Computed values

At the Boltzmann equation in r²SCAN level, MgZnO2 (Pna21) (temperature: 300) shows a mean lattice thermal conductivity in r2SCAN at 300 K of 25.6 W/(m K), a lattice thermal conductivity in its worst direction at 300 K by the Boltzmann equation in r2SCAN of 24.29 W/(m K), a ratio of the best direction's lattice thermal conductivity to the worst's at 300 K by the Boltzmann equation in r2SCAN of 1.15, a mean width of the phonons, as a share of their frequency, at 300 K by the Boltzmann equation in r2SCAN of 0.86 % and a share of the lattice thermal conductivity that is tunnelling between modes at 300 K by the Boltzmann equation in r2SCAN of 1.01 %. At the r2SCAN level, the monoclinic Ba<sub>5</sub>Te<sub>3</sub>I<sub>3</sub> (201) surface (C2/m) shows a work function of 1.99 eV. According to AMSET (on r²SCAN's bands), tetragonal BeCa<sub>2</sub>N<sub>2</sub> (I4/mmm) (wavelength: 450, thickness: 1000, diameter: 30, bias: 2, gap: HSE06, bands: semilocal) has a mobility of electrons in the photodiode of 137.7 cm²/(V s) and a mobility of holes in the photodiode of 24.2 cm²/(V s). According to a photodiode's simulation (drift-diffusion, with HSE06's gap and AMSET on r²SCAN's bands), orthorhombic ordered Mg<sub>0.75</sub>Zn<sub>0.25</sub>S (Pmn2<sub>1</sub>) (wavelength: 355, thickness: 2000, diameter: 50, bias: 3, gap: HSE06, bands: semilocal) (remark: for evenly absorbed light, since the calculation absorbs none) has a photodiode bandwidth of 1.02 GHz and a saturation current density of 139.2 A/cm². At the r2SCAN level, Ag6MnTaSe8 (F-43m) shows a free path beyond which half of the heat is carried at 300 K by the Boltzmann equation in r2SCAN of 35.6 nm and a share of the heat-carrying phonons' scattering that is by four-phonon collisions at 300 K by the Boltzmann equation in r2SCAN of 34.5 %. At the r²SCAN, from the optical spectrum level, orthorhombic FeMoSi (Pnma) shows a plasma energy of the free electrons of 2.03 eV. According to r2SCAN, tetragonal Al<sub>2</sub>CTe (I-42d) has a lattice thermal conductivity in its best direction at 300 K by the Boltzmann equation in r2SCAN of 22.67 W/(m K). At the r²SCAN+rVV10 level, monoclinic ZrAgKTe<sub>3</sub> (P2<sub>1</sub>/m) shows a lattice thermal conductivity in its best direction at 300 K by the Boltzmann equation in r2SCAN of 1.76 W/(m K). At the r2SCAN level, nine-layer rhombohedral RuBaO<sub>3</sub> shows a formation energy of -2.04 eV/atom. According to r2SCAN, Ti4CuGa3Ge2 (P2/m) has a density of 6.69 g/cm³, an energy above competing phases of 121 meV/atom, a cohesive energy of 4.33 eV/atom and a states at Fermi level of 0.52 per eV per atom. At the r²SCAN+U level, triclinic Nb<sub>2</sub>Ti<sub>3</sub>Ni<sub>3</sub>Li<sub>4</sub>O<sub>16</sub> (P1) shows a largest atomic moment of 1.67 μB, a magnetisation of 0.00 T and a lead of parallel spins over the best other order of -2 meV per magnetic atom. At the r2SCAN level, tetragonal SnHgNa<sub>2</sub>Se<sub>4</sub> (I-4) shows a volume of 30.9 Å³/atom.